Within r2SCAN molecular dynamics, one impact of a neutral 25 eV He atom on Br-Si(100)(2×1) with one Si-Br bond on each dimer atom (polar angle 0°, aim 0.1 Å from highest Si, trajectory clearing Br at 2.1 Å above the top by 0.77 Å and Si at the top by 0.10 Å, T<sub>slab</sub> = 0 K, depth origin at the host's highest atom, positive downward) (remark: one trajectory, not a mean) is found to have a kinetic energy of the slab (at 11.2 fs) of 1.37 eV, a kinetic energy of the slab (at 13.3 fs) of 1.50 eV, a kinetic energy of the slab (at 35.7 fs) of 4.49 eV, a kinetic energy of the slab (at 57.4 fs) of 3.64 eV, a kinetic energy of the slab (at 82.3 fs) of 3.70 eV and a kinetic energy of the slab (at 103.3 fs) of 3.45 eV.